Comparing methods with experiment: density

Ba3Al2N4 (Pnna). Calculations give 5.44 g/cm³ with r²SCAN, 5.48 g/cm³ with HSE and 5.51 g/cm³ with r2SCAN+rVV10. Experiment gives 5.457 g/cm³ (orthorhombic, single crystal, calculated from lattice parameters).

Cr2Se3 (C2/m). Calculations give 5.55 g/cm³ with r2SCAN+rVV10 and 5.66 g/cm³ with r²SCAN. Measurements give 5.84 g/cm³ (M (monoclinic, I2/m), X-ray density) and 5.8 g/cm³ (M (monoclinic, I2/m)).

Mn4Si7 (P-4c2). Calculations give 5.08 g/cm³ with HSE, 5.42 g/cm³ with r2SCAN+rVV10, 5.39 g/cm³ with r²SCAN and 5.42 g/cm³ with GGA-PBEsol. In the lab it is 5.186 g/cm³ (tetragonal Mn4Si7 type).

PbBiCu4FeS6 (Pmc21). Calculations give 6.09 g/cm³ with r²SCAN. Measurements give 6.06 g/cm³ (miharaite) and 6.04 g/cm³ (miharaite, calculated from X-ray cell).

EuI2 (P21/c). Calculations give 5.82 g/cm³ with GGA-PBEsol, 5.64 g/cm³ with r2SCAN+rVV10 and 5.24 g/cm³ with GGA-PBE. Measurements give 5.5 g/cm³ (monoclinic, 298 K).

rhombohedral Cr2S3. Calculations give 3.86 g/cm³ with r²SCAN, 3.93 g/cm³ with r2SCAN+rVV10 and 3.946 g/cm³ with GGA-PBE. In the lab it is 3.77 g/cm³ (rhombohedral).

NpCl3 (P63/m). Calculations give 5.47 g/cm³ with r2SCAN+U, 5.881 g/cm³ with GGA-PBEsol and 5.65 g/cm³ with r2SCAN+rVV10. In the lab it is 5.58 g/cm³, 5.6 g/cm³ (298 K) and 5.56 g/cm³ (hexagonal).

PuNi3 (R-3m). Calculations give 12.86 g/cm³ with GGA-PBEsol and 12.43 g/cm³ with r²SCAN. Measurements give 11.8 g/cm³ (PuNi3 type, rhombohedral, X-ray).

LiGaO2 (Pna21). Calculations give 4.182 g/cm³ with GGA-PBEsol, 4.04 g/cm³ with GGA-PBE, 4.4 g/cm³ with LDA, 4.18 g/cm³ with HSE and 4.21 g/cm³ with r²SCAN. In the lab it is 4.19 g/cm³ (orthorhombic, class 2mm).

h-BN (P63/mmc). Calculations give 2.34 g/cm³ with vdW-DF-cx, 2.31 g/cm³ with optB86b-vdW, 2.295 g/cm³ with rev-vdW-DF2, 2.33 g/cm³ with HSE06+D3 and 2.253 g/cm³ with rVV10. In the lab it is 2.27 g/cm³ (hexagonal, ceramic, sintered) and 2.3 g/cm³ (hexagonal, theoretical full density).

IrSbTe (P213). Calculations give 10.76 g/cm³ with GGA-PBE, 11.17 g/cm³ with HSE, 11.06 g/cm³ with r2SCAN+rVV10, 10.94 g/cm³ with r²SCAN and 11.21 g/cm³ with SCAN. In the lab it is 11.2 g/cm³ (pyrite type, 298 K, ordered, X-ray density).

Ni2Zn3Ge (Fd-3m). Calculations give 8.38 g/cm³ with revTPSS, 8.25 g/cm³ with r²SCAN and 8.34 g/cm³ with r2SCAN+rVV10. Experiment gives 7.96 g/cm³ (Ni2SiZn3 type, X-ray density, X-ray diffraction).

S (P21). Calculations give 1.94 g/cm³ with rev-vdW-DF2. In the lab it is 2.002 g/cm³ (β, from unit cell).

Mg2C (Fm-3m). Calculations give 2.53 g/cm³ with r²SCAN, 2.54 g/cm³ with r2SCANh, 2.526 g/cm³ with GGA-PBEsol, 2.54 g/cm³ with HSE and 2.54 g/cm³ with r2SCAN+rVV10. Measurements give 2.503 g/cm³ (cubic).

Y2Fe14B (P42/mnm). Calculations give 7.06 g/cm³ with r²SCAN. Experiment gives 6.98 g/cm³ (tetragonal) and 7 g/cm³ (X-ray density).

PuNi4 (C2/m). Calculations give 11.74 g/cm³ with r²SCAN. In the lab it is 11.3 g/cm³ (PuNi4 type, monoclinic, X-ray).